Calculated properties

Within HSE06 hybrid DFT, a Ge atom occupying a Bi lattice site in Sr<sub>4</sub>GaBi (space group C2/c, No. 15) (1 in 4) is found to have an energy of substitution of 1.11 eV.
Within PBEsol+DMFT, a neutral vacancy on the S sublattice (next to 2 Mo and 1 Nb) in Nb<sub>2</sub>MoVS<sub>8</sub> (space group Pmm2, No. 25) (24-atom cell) is found to have a largest local d moment surviving at long times in the paramagnet of 0.763 μ_B and a maximum instantaneous local moment of a d shell of 1.898 μ_B.
Within DFT-LDA, W3Cu2Al4 (space group C2/m) is found to have a density of electronic states g(E) within roughly 0.4 eV on either side of the Fermi level of 0.615 states/eV per atom.
The (100) surface of FeRh2Sn (space group I4/mmm) (8.2 Å film) was studied in SOGGA, where its work function φ equals 4.56 eV.
The (010) face of Sc<sub>3</sub>PTe (space group P2<sub>1</sub>/m, No. 11) (3.9 Å film) was studied in DFT (PBEsol), where its work function φ equals 3.37 eV.
The (010) face of NbRu<sub>4</sub>CuAl<sub>4</sub> (space group Amm2, No. 38) (4.2 Å film) was studied in HSE06 hybrid DFT (remark: doubtful: it includes the strain energy of another functional's geometry), where its surface energy σ equals 2.37 J/m^2.
Within PET-OMAD-S (machine-learned potential), Nb substituting for Zr (14-fold site) in Zr6RuBi2 (space group P31m) (1 in 18) is found to have an energy of substitution of 0.68 eV.
Within DFT (PBEsol), the (100) face of NbNiSi<sub>2</sub> (space group P4/nmm, No. 129) (8.9 Å film) is found to have a surface energy σ of 2.55 J/m^2.
Within DFT (PBEsol), P substituting for O (3-fold site) in Ca4Al6O13 (space group I-43m) (1 in 26) is found to have a total spin moment m<sub>s</sub> of the cell of 1 μ_B and a maximum atom-resolved spin moment of 0.427 μ_B.
Within PET-MAD-S 1.6 (machine-learned potential), Ru2AlP (space group Cmcm) is found to have an enthalpy of formation of -0.68 eV/atom.
A C atom occupying a P lattice site in BaIrP (space group P2<sub>1</sub>3, No. 198) (1 in 16) was studied in DFT (PBEsol), where its energy of substitution equals 3.44 eV.
The (010) surface of HfZr2Rh2NiAl3 (space group Amm2) (18.2 Å film) was studied in HSE06 hybrid DFT (remark: doubtful: it includes the strain energy of another functional's geometry), where its surface energy σ equals 2.18 J/m^2.